Calculated properties

Within harmonic transition-state theory on rev-vdW-DF2, the reaction PO* → O* + P* on Si-terminated PtSi(011) (axes b < a < c) (remark: this method missed its lab check on barriers) is found to have a base-10 logarithm of the forward reaction rate constant in s⁻¹ at 200 °C of 2.5, a base-10 logarithm of the forward reaction rate constant in s⁻¹ at 300 °C of 4.4 and a base-10 logarithm of the forward reaction rate constant in s⁻¹ at 400 °C of 5.7.

Within harmonic transition-state theory on r2SCAN+rVV10//rev-vdW-DF2, the elementary step AlH(CH3)2Cl* + * → AlH(CH3)Cl* + CH3* on Al-terminated Al3Ta(110) (remark: the same calculation in rev-vdW-DF2 missed its lab check on barriers) is found to have a base-10 logarithm of the forward reaction rate constant in s⁻¹ at 200 °C of 6.2, a base-10 logarithm of the forward reaction rate constant in s⁻¹ at 300 °C of 7.1, a base-10 logarithm of the forward reaction rate constant in s⁻¹ at 400 °C of 7.7 and a log10 of the reverse rate constant in s⁻¹ at 300 °C, per site at unit coverages of 3.4.

the reaction CH3C(CH)O* + O* → CH3C(C)O* + OH* on Ni(111) was studied in harmonic transition-state theory on RPBE//rev-vdW-DF2, where its log10(kf/s⁻¹) at 200 °C, per site at unit coverages equals -0.6, its log10(kf/s⁻¹) at 300 °C, per site at unit coverages equals 1.8, its log10(kf/s⁻¹) at 400 °C, per site at unit coverages equals 3.5 and its log10 of the reverse rate constant in s⁻¹ at 300 °C, per site at unit coverages equals 3.4.

SiF2* → SiF* + F* on the Si-terminated C54-TiSi2(111) surface was studied in harmonic transition-state theory on rev-vdW-DF2 (remark: this method missed its lab check on barriers; the surface itself rearranges), where its base-10 logarithm of the forward reaction rate constant in s⁻¹ at 200 °C equals 2.9, its base-10 logarithm of the forward reaction rate constant in s⁻¹ at 300 °C equals 4.5, its base-10 logarithm of the forward reaction rate constant in s⁻¹ at 400 °C equals 5.6, its log10 of the reverse rate constant in s⁻¹ at 300 °C, per site at unit coverages equals 8.5 and its log₁₀ of the surface reaction probability per collision from the gas phase at 300 °C equals 0.0.

Within harmonic transition-state theory on r2SCAN+rVV10//rev-vdW-DF2, decomposition of adsorbed RuCl2(CO)2 to adsorbed RuCl2(CO) and adsorbed CO on Ru(0001) with 4.9 preadsorbed I atoms per nm² (1.02 nm² surface supercell) (remark: the same calculation in rev-vdW-DF2 missed its lab check on clean surfaces' barriers; the barrier may be too low, as DFT didn't follow the whole path) is found to have a base-10 logarithm of the forward reaction rate constant in s⁻¹ at 200 °C of 5.0, a base-10 logarithm of the forward reaction rate constant in s⁻¹ at 300 °C of 6.3, a base-10 logarithm of the forward reaction rate constant in s⁻¹ at 400 °C of 7.3 and a log10 of the reverse rate constant in s⁻¹ at 300 °C, per site at unit coverages of -5.2.

*MoCl5 + *B → *MoCl4 + *BCl on Mo(321) was studied in harmonic transition-state theory on rev-vdW-DF2 (remark: this method missed its lab check on barriers; the barrier may be far too high, as the path may not begin at the reactant's lowest pose; further bonds break past the saddle), where its log10(kf/s⁻¹) at 200 °C, per site at unit coverages equals -0.3, its log10(kf/s⁻¹) at 300 °C, per site at unit coverages equals 2.0, its log10(kf/s⁻¹) at 400 °C, per site at unit coverages equals 3.5 and its log10 of the reverse rate constant in s⁻¹ at 300 °C, per site at unit coverages equals -2.4.

the elementary step Ir(CH2CHCH2)(CO)2* + * → Ir(CH2CHCH2)(CO)* + CO* on Ir(211) was studied in harmonic transition-state theory on optB88-vdW//rev-vdW-DF2 (remark: the same calculation in rev-vdW-DF2 missed its lab check on barriers), where its base-10 logarithm of the forward reaction rate constant in s⁻¹ at 200 °C equals 12.6, its base-10 logarithm of the forward reaction rate constant in s⁻¹ at 300 °C equals 12.7, its base-10 logarithm of the forward reaction rate constant in s⁻¹ at 400 °C equals 12.7 and its log10 of the reverse rate constant in s⁻¹ at 300 °C, per site at unit coverages equals 5.9.

the elementary step RuCl2(CO)* + * → RuCl2* + CO* on Al-terminated RuAl(100) was studied in harmonic transition-state theory on optB88-vdW//rev-vdW-DF2 (remark: the same calculation in rev-vdW-DF2 missed its lab check on barriers; the saddle has no imaginary mode on a rigid slab), where its base-10 logarithm of the forward reaction rate constant in s⁻¹ at 200 °C equals -8.0, its base-10 logarithm of the forward reaction rate constant in s⁻¹ at 300 °C equals -4.2, its base-10 logarithm of the forward reaction rate constant in s⁻¹ at 400 °C equals -1.5 and its log10 of the reverse rate constant in s⁻¹ at 300 °C, per site at unit coverages equals 8.0.

Within harmonic transition-state theory on RPBE//rev-vdW-DF2, the decomposition PF2* → PF* + F* over MnP-structured RhSi (011), Si termination, axes b < a < c is found to have a base-10 logarithm of the forward reaction rate constant in s⁻¹ at 200 °C of 9.3, a base-10 logarithm of the forward reaction rate constant in s⁻¹ at 300 °C of 9.9, a base-10 logarithm of the forward reaction rate constant in s⁻¹ at 400 °C of 10.3 and a log10 of the reverse rate constant in s⁻¹ at 300 °C, per site at unit coverages of -0.4.

Within harmonic transition-state theory on RPBE//rev-vdW-DF2, the reaction of adsorbed TiHCl3 with adsorbed H to give adsorbed TiCl3 and adsorbed H2 on Al-terminated γ-TiAl(110) (remark: the saddle is only one stage's, and another may be higher; DFT didn't follow the whole path) is found to have a log10(kf/s⁻¹) at 200 °C, per site at unit coverages of -0.9, a log10(kf/s⁻¹) at 300 °C, per site at unit coverages of 1.7 and a log10(kf/s⁻¹) at 400 °C, per site at unit coverages of 3.4.

Within harmonic transition-state theory on RPBE//rev-vdW-DF2, the reaction SiClI2* → SiClI* + I* on Si-terminated NbSi2(10-12) is found to have a base-10 logarithm of the forward reaction rate constant in s⁻¹ at 200 °C of 11.5, a base-10 logarithm of the forward reaction rate constant in s⁻¹ at 300 °C of 11.7, a base-10 logarithm of the forward reaction rate constant in s⁻¹ at 400 °C of 11.8 and a log10 of the reverse rate constant in s⁻¹ at 300 °C, per site at unit coverages of 7.6.

Within harmonic transition-state theory on rev-vdW-DF2, the reaction Ti(CH3CH(CH3)O)2(NH2)* + H* → Ti(CH3CH(CH3)O)(NH2)* + CH3CH(CH3)OH* on N/Ti-terminated TiN(100) (remark: this method missed its lab check on barriers; the saddle is only one stage's, and another may be higher; DFT didn't follow the whole path) is found to have a log10(kf/s⁻¹) at 200 °C, per site at unit coverages of -3.9, a log10(kf/s⁻¹) at 300 °C, per site at unit coverages of -0.8, a log10(kf/s⁻¹) at 400 °C, per site at unit coverages of 1.3 and a log10 of the reverse rate constant in s⁻¹ at 300 °C, per site at unit coverages of 9.8.

Within harmonic transition-state theory on optB88-vdW//rev-vdW-DF2, the reaction AlH2(CH2CHCH2)* → AlH(CH2CHCH2)* + H* on Al/Ni-terminated NiAl(110) (remark: the same calculation in rev-vdW-DF2 missed its lab check on barriers) is found to have a base-10 logarithm of the forward reaction rate constant in s⁻¹ at 200 °C of 12.5, a base-10 logarithm of the forward reaction rate constant in s⁻¹ at 300 °C of 12.8, a base-10 logarithm of the forward reaction rate constant in s⁻¹ at 400 °C of 12.9, a log10 of the reverse rate constant in s⁻¹ at 300 °C, per site at unit coverages of 11.4 and a log₁₀ of the surface reaction probability per collision from the gas phase at 300 °C of 0.0.

IrCl3* + SiI3* → IrCl2* + SiClI3* on the Si-terminated IrSi(011) surface (b < a < c) was studied in harmonic transition-state theory on RPBE//rev-vdW-DF2 (remark: a bond is so stretched that an adsorbate may be little more than its pieces; a lower path, on which other bonds change too, may exist; the barrier may be far too high, as the path may not begin at the reactant's lowest pose; further bonds break past the saddle), where its log10(kf/s⁻¹) at 200 °C, per site at unit coverages equals 0.5, its log10(kf/s⁻¹) at 300 °C, per site at unit coverages equals 2.6 and its log10(kf/s⁻¹) at 400 °C, per site at unit coverages equals 4.1.

Within harmonic transition-state theory on r2SCAN+rVV10//rev-vdW-DF2, Rh(cyclo[C(CHCH3)CHCHCHCH])(chd)* → Rh(chd)* + cyclo[C(CHCH3)CHCHCHCH]* on Rh(211) (chd: 1,3-cyclohexadiene) (remark: the same calculation in rev-vdW-DF2 missed its lab check on barriers; the slab's lower magnetic state isn't used) is found to have a base-10 logarithm of the forward reaction rate constant in s⁻¹ at 200 °C of 9.4, a base-10 logarithm of the forward reaction rate constant in s⁻¹ at 300 °C of 9.9, a base-10 logarithm of the forward reaction rate constant in s⁻¹ at 400 °C of 10.3 and a log10 of the reverse rate constant in s⁻¹ at 300 °C, per site at unit coverages of 3.7.

dissociation of adsorbed RhH into adsorbed Rh and adsorbed H on Al/Rh-terminated RhAl(110) was studied in harmonic transition-state theory on r2SCAN+rVV10//rev-vdW-DF2 (remark: the same calculation in rev-vdW-DF2 missed its lab check on barriers), where its base-10 logarithm of the forward reaction rate constant in s⁻¹ at 200 °C equals 12.0, its base-10 logarithm of the forward reaction rate constant in s⁻¹ at 300 °C equals 12.2, its base-10 logarithm of the forward reaction rate constant in s⁻¹ at 400 °C equals 12.3 and its log10 of the reverse rate constant in s⁻¹ at 300 °C, per site at unit coverages equals 11.9.

Within harmonic transition-state theory on RPBE//rev-vdW-DF2, the surface reaction MoNF3(ads) → MoF3(ads) + N(ads) on the Mo/N termination of β-Mo2N(001) is found to have a base-10 logarithm of the forward reaction rate constant in s⁻¹ at 200 °C of -7.7, a base-10 logarithm of the forward reaction rate constant in s⁻¹ at 300 °C of -3.9, a base-10 logarithm of the forward reaction rate constant in s⁻¹ at 400 °C of -1.2 and a log10 of the reverse rate constant in s⁻¹ at 300 °C, per site at unit coverages of 0.2.

Within harmonic transition-state theory on rev-vdW-DF2, MoOI3(ads) → MoOI2(ads) + I(ads) on Si-terminated tetragonal MoSi2(112) (remark: this method missed its lab check on barriers; the saddle has no imaginary mode on a rigid slab; the barrier may be too low, as DFT didn't follow the whole path) is found to have a base-10 logarithm of the forward reaction rate constant in s⁻¹ at 200 °C of 8.8, a base-10 logarithm of the forward reaction rate constant in s⁻¹ at 300 °C of 9.4, a base-10 logarithm of the forward reaction rate constant in s⁻¹ at 400 °C of 9.8 and a log10 of the reverse rate constant in s⁻¹ at 300 °C, per site at unit coverages of 5.4.

Within harmonic transition-state theory on r2SCAN+rVV10//rev-vdW-DF2, the reaction tmm* → CH2C(CH)CH2* + H* on Al-terminated θ-CuAl2(001) (tmm: trimethylenemethane) (remark: the same calculation in rev-vdW-DF2 missed its lab check on barriers; the surface itself rearranges) is found to have a base-10 logarithm of the forward reaction rate constant in s⁻¹ at 200 °C of -6.9, a base-10 logarithm of the forward reaction rate constant in s⁻¹ at 300 °C of -3.4, a base-10 logarithm of the forward reaction rate constant in s⁻¹ at 400 °C of -0.9 and a log10 of the reverse rate constant in s⁻¹ at 300 °C, per site at unit coverages of 3.7.

Within harmonic transition-state theory on r2SCAN+rVV10//rev-vdW-DF2, scission of CH2CC* into CHCC* and H* on the (100) face of the δ phase of Ni2Si terminated by Ni (axes b < a < c) (remark: the same calculation in rev-vdW-DF2 missed its lab check on barriers) is found to have a base-10 logarithm of the forward reaction rate constant in s⁻¹ at 200 °C of 4.0, a base-10 logarithm of the forward reaction rate constant in s⁻¹ at 300 °C of 5.6, a base-10 logarithm of the forward reaction rate constant in s⁻¹ at 400 °C of 6.7 and a log10 of the reverse rate constant in s⁻¹ at 300 °C, per site at unit coverages of 7.2.

the reaction TaH3(cyclo[CCHCHCHCH])(Cp)* → TaH3(Cp)* + cyclo[CCHCHCHCH]* on Si-terminated TaSi2(10-12) was studied in harmonic transition-state theory on optB88-vdW//rev-vdW-DF2 (remark: the same calculation in rev-vdW-DF2 missed its lab check on barriers; the barrier may be too low, as DFT didn't follow the whole path), where its base-10 logarithm of the forward reaction rate constant in s⁻¹ at 200 °C equals 7.1, its base-10 logarithm of the forward reaction rate constant in s⁻¹ at 300 °C equals 8.2 and its base-10 logarithm of the forward reaction rate constant in s⁻¹ at 400 °C equals 9.0.

Within harmonic transition-state theory on optB88-vdW//rev-vdW-DF2, the elementary step Al(CH3)2Cl* + * → Al(CH3)2* + Cl* on Cu(111) (remark: the same calculation in rev-vdW-DF2 missed its lab check on barriers) is found to have a base-10 logarithm of the forward reaction rate constant in s⁻¹ at 200 °C of 10.4, a base-10 logarithm of the forward reaction rate constant in s⁻¹ at 300 °C of 10.9, a base-10 logarithm of the forward reaction rate constant in s⁻¹ at 400 °C of 11.3, a log10 of the reverse rate constant in s⁻¹ at 300 °C, per site at unit coverages of 12.3 and a log₁₀ of the surface reaction probability per collision from the gas phase at 300 °C of 0.0.

Within harmonic transition-state theory on optB88-vdW//rev-vdW-DF2, the reaction HCHO* → CH2* + O* on Al/Co-terminated CoAl(110) (remark: the same calculation in rev-vdW-DF2 missed its lab check on barriers) is found to have a base-10 logarithm of the forward reaction rate constant in s⁻¹ at 200 °C of 7.8, a base-10 logarithm of the forward reaction rate constant in s⁻¹ at 300 °C of 8.8, a base-10 logarithm of the forward reaction rate constant in s⁻¹ at 400 °C of 9.4, a log10 of the reverse rate constant in s⁻¹ at 300 °C, per site at unit coverages of 1.7 and a log₁₀ of the surface reaction probability per collision from the gas phase at 300 °C of 0.0.

the dissociation of adsorbed AlH(CH3)F into adsorbed AlH(CH3) and F on the Al/Ir-terminated IrAl(110) surface was studied in harmonic transition-state theory on optB88-vdW//rev-vdW-DF2 (remark: the same calculation in rev-vdW-DF2 missed its lab check on barriers; a bond is so stretched that an adsorbate may be little more than its pieces; the saddle has no imaginary mode on a rigid slab), where its base-10 logarithm of the forward reaction rate constant in s⁻¹ at 200 °C equals 1.3, its base-10 logarithm of the forward reaction rate constant in s⁻¹ at 300 °C equals 3.4, its base-10 logarithm of the forward reaction rate constant in s⁻¹ at 400 °C equals 4.9 and its log10 of the reverse rate constant in s⁻¹ at 300 °C, per site at unit coverages equals 10.6.

the reaction cyclo[CH2CHCHCHCHCH]* → C6H6* + H* on Co(0001) was studied in harmonic transition-state theory on RPBE//rev-vdW-DF2, where its base-10 logarithm of the forward reaction rate constant in s⁻¹ at 200 °C equals 8.7, its base-10 logarithm of the forward reaction rate constant in s⁻¹ at 300 °C equals 9.5, its base-10 logarithm of the forward reaction rate constant in s⁻¹ at 400 °C equals 10.1 and its log10 of the reverse rate constant in s⁻¹ at 300 °C, per site at unit coverages equals 3.9.

the reaction CH3NH* → CH2NH* + H* on Si-terminated Mo5Si3(110) was studied in harmonic transition-state theory on rev-vdW-DF2 (remark: this method missed its lab check on barriers), where its base-10 logarithm of the forward reaction rate constant in s⁻¹ at 200 °C equals -4.3, its base-10 logarithm of the forward reaction rate constant in s⁻¹ at 300 °C equals -1.3, its base-10 logarithm of the forward reaction rate constant in s⁻¹ at 400 °C equals 0.9 and its log10 of the reverse rate constant in s⁻¹ at 300 °C, per site at unit coverages equals -1.4.

Within harmonic transition-state theory on r2SCAN+rVV10//rev-vdW-DF2, CoH(ads) + H(ads) → Co(ads) + H2(ads) on Si-terminated CoSi2(111) (remark: the same calculation in rev-vdW-DF2 missed its lab check on barriers; probably too high; only an estimate, as no saddle converged) is found to have a log10(kf/s⁻¹) at 200 °C, per site at unit coverages of 9.2, a log10(kf/s⁻¹) at 300 °C, per site at unit coverages of 10.4, a log10(kf/s⁻¹) at 400 °C, per site at unit coverages of 11.3 and a log10 of the reverse rate constant in s⁻¹ at 300 °C, per site at unit coverages of 12.3.

the reaction Ta(CH3NCH2)(N(CH3)2)* → Ta(N(CH3)2)* + CH3NCH2* on N-terminated ε-TaN(10-11) was studied in harmonic transition-state theory on rev-vdW-DF2 (remark: this method missed its lab check on barriers), where its base-10 logarithm of the forward reaction rate constant in s⁻¹ at 200 °C equals 4.4, its base-10 logarithm of the forward reaction rate constant in s⁻¹ at 300 °C equals 5.9, its base-10 logarithm of the forward reaction rate constant in s⁻¹ at 400 °C equals 7.0 and its log10 of the reverse rate constant in s⁻¹ at 300 °C, per site at unit coverages equals 4.5.

the splitting of surface-bound SiClF2 into surface-bound SiClF and one fluorine adatom on the nickel/silicon-terminated (010) face of NiSi (b the shortest axis, c the longest) was studied in harmonic transition-state theory on r2SCAN+rVV10//rev-vdW-DF2 (remark: the same calculation in rev-vdW-DF2 missed its lab check on barriers), where its base-10 logarithm of the forward reaction rate constant in s⁻¹ at 200 °C equals 7.9, its base-10 logarithm of the forward reaction rate constant in s⁻¹ at 300 °C equals 8.8, its base-10 logarithm of the forward reaction rate constant in s⁻¹ at 400 °C equals 9.4 and its log10 of the reverse rate constant in s⁻¹ at 300 °C, per site at unit coverages equals 3.2.

Within harmonic transition-state theory on optB88-vdW//rev-vdW-DF2, the surface step WBr5* + Si* ⟶ WBr4* + SiBr* on tetragonal WSi2(112) terminated by Si (remark: the same calculation in rev-vdW-DF2 missed its lab check on barriers; further bonds break past the saddle) is found to have a log10(kf/s⁻¹) at 200 °C, per site at unit coverages of 3.5, a log10(kf/s⁻¹) at 300 °C, per site at unit coverages of 5.1 and a log10(kf/s⁻¹) at 400 °C, per site at unit coverages of 6.2.

the reaction cyclo[C(CH2CH3)CH2CH2CHCH]* → EtCpH* + H* on Ru/Si-terminated CsCl-type RuSi(110) (EtCpH: 1-ethylcyclopentadiene) was studied in harmonic transition-state theory on r2SCAN+rVV10//rev-vdW-DF2 (remark: the same calculation in rev-vdW-DF2 missed its lab check on barriers), where its base-10 logarithm of the forward reaction rate constant in s⁻¹ at 200 °C equals 6.1, its base-10 logarithm of the forward reaction rate constant in s⁻¹ at 300 °C equals 7.4, its base-10 logarithm of the forward reaction rate constant in s⁻¹ at 400 °C equals 8.3 and its log10 of the reverse rate constant in s⁻¹ at 300 °C, per site at unit coverages equals 5.6.